Computed values

a 6-atom Au cluster on Ir(111), unreacted with the surface
functional: RPBE
remark: the same calculation in r2SCAN+rVV10 missed its lab check; a larger cell may hold a lower, longer shape
energy of the heaped or upright form less the flat-lying form: 0.15 eV

gas-phase reaction ZnCl(OH) → Zn(OH) + Cl
functional: a collision-limit estimate on CCSD(T)//PBE0-D3(BJ)
remark: not checked against measurements
log10 of an upper bound on the high-pressure rate constant in s⁻¹ (200 °C): -31.9
log10 of an upper bound on the high-pressure rate constant in s⁻¹ (300 °C): -23.4
log10 of an upper bound on the high-pressure rate constant in s⁻¹ (400 °C): -17.5

polar orthorhombic (Pca21) Hf0.5Zr0.5O2 with Al on 6.25% of the cation sites and compensating vacancies on 1.56% of the O sites, (001) film at -1% biaxial strain, one quasi-random Hf15Zr15Al2O63 cell, uniform polarization reversal through the tetragonal structure
functional: HSE06 on r²SCAN+rVV10 geometries
remark: the tetragonal structure is distorted
calculated band gap (at the transition state): 5.23 eV

a free-standing (111) film of 5 cation layers cut from cubic P-43m HfO2, with 2 × (O replaced by NH) on each face per 44 Å² cell
functional: r²SCAN+rVV10
remark: not checked against measurements; the film left that phase as it relaxed, and what it became depends on the search; sensitive to the arrangement of H
mean cation Bader charge in cation layer 1 (counted from the face with the higher vacuum level): 2.59 e
mean cation Bader charge in cation layer 2 (counted from the face with the higher vacuum level): 2.65 e
mean cation Bader charge in cation layer 3 (counted from the face with the higher vacuum level): 2.66 e
mean cation Bader charge in cation layer 4 (counted from the face with the higher vacuum level): 2.66 e
mean cation Bader charge in cation layer 5 (counted from the face with the higher vacuum level): 2.60 e

Ga2O3 (C2/m), β-gallia-type structure, axes b < c < a, β = 104°, in tension along [101], other stresses relaxed
functional: r²SCAN
transverse strain (along [010], at 1% tensile strain): -0.3 %
transverse strain (along [010], at 2.5% tensile strain): -0.7 %
transverse strain (along [010], at 5% tensile strain): -1.3 %
transverse strain (along [010], at 7.5% tensile strain): -1.9 %
transverse strain (along [010], at 8.8% tensile strain): -2.2 %
transverse strain (along [010], at 10% tensile strain): -2.5 %

a-InGaZnO4 at a low density of 5.24 g/cm³, O atom (bonded to 1 Ga and 3 Zn; 3.37 Å from the defect) at interstitial H (charge -1; as a hydroxyl; nearest metals Zn at 2.7 Å, In at 2.8 Å, Ga at 2.8 Å, In at 3.0 Å and Zn at 3.1 Å)
functional: HSE06 on r²SCAN geometries
remark: such values missed their lab check; a learned potential made the glass; metals trap two of the electrons, and in HSE06 such forms are almost never as stable as charge +1; includes a lasting rearrangement of the glass
quadrupole coupling C_Q of ¹⁷O: -2.71 MHz

SrCu2As2 (I4/mmm), r2SCAN structure
functional: HSE06
mean Fermi velocity: 6.46 ×10⁵ m/s

hydroxylated rutile SnO2(110), with 4.7 terminal OH and 4.7 bridging OH per nm², reaction O-H* + InCl3 → O-InCl2* + HCl (first ligand exchange), 1.29 nm² cell
functional: HSE06-D3(BJ)//r²SCAN+rVV10
remark: r2SCAN+rVV10 missed its lab check on barriers; other bonds change too; sensitive to the slab's thickness
activation barrier (from the adsorbed state): 1.17 eV
transition-state energy (relative to the separated reactants): -0.77 eV
reverse barrier (from the adsorbed products): 0.11 eV
overall barrier (largest rise from any state to a later one, desorption included): 1.31 eV

gaseous TiF3(C2H4), name: (ethylene)trifluorotitanium
functional: ωB97M-V//ωB97X-D3(BJ)
remark: not checked against measurements
adiabatic ionization energy: 7.92 eV

Ag (Fm-3m), Mn_Ag
functional: PBEsol + defect scattering theory
remark: the functionals differ widely
residual resistivity in the dilute limit: 3.03 μΩ cm per at.%

TiO2 (rutile), (100) film at +3% biaxial strain, space group Pnn2, the ideal rutile cell's axes
functional: LDA
remark: the same calculation in r2SCAN+rVV10 missed its lab check; the cell is polar, so this may be a frozen ferroelectric's response; r2SCAN+rVV10 missed a lab check of how strain shifts anatase's soft mode; undoped rutile TiO2 comes out much too soft
soft-mode frequency along a: 154 cm-1
soft-mode frequency along b: 119 cm-1
soft-mode frequency along c: 153 cm-1
soft-mode share of the ionic permittivity along a: 0.97
soft-mode share of the ionic permittivity along b: 0.98
soft-mode share of the ionic permittivity along c: 0.93

TiSi2 (Fddd), free-standing 1.98 nm thick (111) film, with a the shortest axis and c the longest, 32 atomic layers, both faces Si-terminated and cut 0.28 Å above the next Si layer, 300 K, current along [1-10]
functional: PBEsol on rescaled r²SCAN geometries
remark: not checked against measurements; partly reconstructed from the ideal cut
ballistic conductance per width: 11.2 G₀/nm
ballistic conductance per cross-sectional area: 0.440 ×10¹⁵ S/m²
ratio to the bulk's ballistic conductance per area: 0.705
ratio to the bulk's conductivity (at the same constant relaxation time): 0.374

RhCl adsorbed on CO-precovered Rh(211) with 5.6 CO per nm², 1.07 nm² cell
functional: rev-vdW-DF2
net Bader charge on the adsorbate: -0.16 e
work function change on adsorption: -0.10 eV
highest harmonic wavenumber of the adsorbate: 242 cm-1

the transition state of the gas-phase ligand exchange MoO2I2 + SiH2Cl2 → MoO2ClI + SiH2ClI, singlet path
functional: ωB97X-D3(BJ)
magnitude of the imaginary frequency: 124 cm-1
total Hirshfeld charge on the first reactant's atoms: 0.06 e

Co(0001) (clean surface), B atom (in B2H5; bonded to 3 H and B, and to 3 Co of the surface; one of 2 alike) of reacted B2H6 (split into B2H5 (on Co) and H (on Co)), coverage 1.19 per nm²
functional: RPBE ΔSCF on r²SCAN+rVV10 geometries
remark: its lab check passed, but had no case like this; other products may be lower
core-level B 1s binding energy (from the Fermi level, calibrated to one measured line): 189.00 eV

Cu (Fm-3m), interstitial O, in the lowest form on its migration path
functional: r²SCAN
remark: the same calculation in PBEsol missed its lab check
relaxation volume: 11.4 Å³